Computed values

Compound, System, Functional, Remark, Result
amorphous indium gallium zinc oxide with an atomic ratio of In:Ga:Zn = 3:1:2, "O atom (bonded to 2 In and 1 Zn at 1.93 to 2.09 Å), defect-free quenched configuration #2", LAK on r²SCAN geometries, such values missed their lab check; a learned potential made the glass, electric quadrupole coupling constant C_Q of the O-17 nucleus 4.76 MHz
a-InGaZnO4, "O atom (of a hydroxyl; neighbours Zn at 1.94 Å (which has 4 O), Zn at 1.95 Å (4 O), In at 2.56 Å (4 O); H at 0.995 Å; 1.0 Å from the defect) at interstitial H (charge -1; as a hydroxyl; nearest metals Zn at 2.4 Å, Zn at 2.4 Å, Zn at 2.4 Å, Zn at 2.9 Å and Zn at 3.0 Å)", HSE06 on r²SCAN geometries, "such values missed their lab check; a learned potential made the glass; metals trap two of the electrons, and in HSE06 such forms are almost never as stable as charge +1; includes a lasting rearrangement of the glass; the sign means little, as η is near 1", electric quadrupole coupling constant C_Q of the O-17 nucleus 4.96 MHz; electric field gradient asymmetry parameter 0.92
amorphous indium gallium zinc oxide with an atomic ratio of In:Ga:Zn = 2:1:1, "O atom (bonded to 2 In and 1 Ga at 1.86 to 2.15 Å), defect-free quenched configuration #4", DFT (r2SCAN), such values missed their lab check; a learned potential made the glass, electric quadrupole coupling constant C_Q of the O-17 nucleus 5.15 MHz; electric field gradient asymmetry parameter 0.51
amorphous indium gallium zinc oxide with an atomic ratio of In:Ga:Zn = 4:2:3, "O atom (bonded to 2 In and 2 Zn at 1.90 to 2.48 Å), defect-free quenched configuration #6", DFT (r2SCAN), such values missed their lab check; a learned potential made the glass, electric quadrupole coupling constant C_Q of the O-17 nucleus 2.27 MHz; electric field gradient asymmetry parameter 0.30
a-Ga2O3, "O atom (bonded to 3 Ga; 3.95 Å from the defect) (the higher in coupling of 2 such) at an O vacancy holding one H (charge +1; as H on metal; the missing O was bonded to 4 Ga; nearest metals Ga at 1.8 Å, Ga at 2.1 Å, Ga at 2.2 Å, Ga at 2.3 Å and Ga at 3.4 Å)", DFT (r2SCAN), such values missed their lab check; a learned potential made the glass, electric quadrupole coupling constant C_Q of the O-17 nucleus 6.06 MHz; electric field gradient asymmetry parameter 0.21
amorphous indium gallium zinc oxide with an atomic ratio of In:Ga:Zn = 5:1:3, "O atom (bonded to 2 In and 1 Ga; 2.85 Å from the defect) at an O vacancy (charge +2; the missing O was bonded to 2 In and 1 Zn; nearest metals Zn at 2.2 Å, In at 2.3 Å, In at 2.7 Å, Zn at 3.2 Å and In at 3.3 Å)", HSE06 on r²SCAN geometries, such values missed their lab check; a learned potential made the glass, electric quadrupole coupling constant C_Q of the O-17 nucleus 5.23 MHz
amorphous indium gallium zinc oxide with an atomic ratio of In:Ga:Zn = 3:1:1, "O atom (bonded to 3 In; 2.77 Å from the defect) at an O vacancy holding one H (charge +1; as H on metal; the missing O was bonded to 2 In, 1 Ga and 1 Zn; nearest metals Ga at 1.9 Å, In at 2.4 Å, In at 2.5 Å, Zn at 2.6 Å and In at 3.4 Å)", DFT (r2SCAN), such values missed their lab check; a learned potential made the glass, electric quadrupole coupling constant C_Q of the O-17 nucleus 4.91 MHz; electric field gradient asymmetry parameter 0.67
amorphous In-Ga-Zn oxide (In:Ga:Zn = 1:3:6), "O atom (bonded to 1 In, 1 Ga and 2 Zn; 2.26 Å from the defect) at an O vacancy (charge 0; the missing O was bonded to 1 Ga and 3 Zn; nearest metals Zn at 2.1 Å, Zn at 2.1 Å, Zn at 2.5 Å, Ga at 2.6 Å and Ga at 3.1 Å)", DFT (r2SCAN), "such values missed their lab check; a learned potential made the glass; the sign means little, as η is near 1", electric quadrupole coupling constant C_Q of the O-17 nucleus -0.53 MHz; electric field gradient asymmetry parameter 0.99
amorphous indium gallium zinc oxide with an atomic ratio of In:Ga:Zn = 1:1:4, "O atom (neighbours Zn at 1.93 Å (which has 2 O), Zn at 2.05 Å (4 O), In at 2.14 Å (5 O), In at 2.15 Å (5 O); 3.14 Å from the defect) at an O vacancy (charge 0; the missing O was bonded to 1 In and 3 Zn; nearest metals Zn at 1.5 Å, Zn at 1.7 Å, Zn at 1.8 Å, In at 2.3 Å and Zn at 3.3 Å)", DFT (r2SCAN), such values missed their lab check; a learned potential made the glass, electric quadrupole coupling constant C_Q of the O-17 nucleus -3.13 MHz; electric field gradient asymmetry parameter 0.57
amorphous indium gallium zinc oxide with an atomic ratio of In:Ga:Zn = 1:1:2, "O atom (bonded to 1 In, 1 Ga and 1 Zn; 3.26 Å from the defect) at an O vacancy holding one H (charge +1; as H on metal; the missing O was bonded to 1 In and 2 Zn; nearest metals Zn at 1.8 Å, Zn at 1.9 Å, In at 2.8 Å, Zn at 2.8 Å and Zn at 3.3 Å)", LAK on r²SCAN geometries, "such values missed their lab check; a learned potential made the glass; the sign means little, as η is near 1", electric quadrupole coupling constant C_Q of the O-17 nucleus 2.99 MHz
amorphous indium gallium zinc oxide with an atomic ratio of In:Ga:Zn = 1:4:1, "O atom (bonded to 2 Ga and 1 Zn; 3.55 Å from the defect) at an O vacancy holding one H (charge -1; as H on metal; the missing O was bonded to 3 Ga; nearest metals Ga at 1.8 Å, Ga at 2.2 Å, Ga at 2.4 Å, Ga at 2.8 Å and Zn at 3.2 Å)", LAK on r²SCAN geometries, "such values missed their lab check; a learned potential made the glass; it may ionize in a larger cell; metals trap two of the electrons, and in HSE06 such forms are almost never as stable as charge +1", electric quadrupole coupling constant C_Q of the O-17 nucleus 4.91 MHz
amorphous In-Ga-Zn oxide (In:Ga:Zn = 5:1:6), "O atom (bonded to 1 In and 3 Zn; 3.33 Å from the defect) at an O vacancy holding one H (charge -1; as H on metal; the missing O was bonded to 1 In and 3 Zn; nearest metals Zn at 1.6 Å, Zn at 1.8 Å, In at 2.0 Å, Zn at 2.2 Å and Zn at 3.1 Å)", LAK on r²SCAN geometries, "such values missed their lab check; a learned potential made the glass; it may ionize in a larger cell; metals trap two of the electrons, and in HSE06 such forms are almost never as stable as charge +1", electric quadrupole coupling constant C_Q of the O-17 nucleus -2.70 MHz